ZnBeS$_2$ [I-42d, tetragonal] by r2SCAN+rVV10 → crystallographic density D$_x$ 3.45 g/cm³, energy above the convex hull of competing phases 11 meV atom⁻¹, cohesive energy per atom 4.03 eV per atom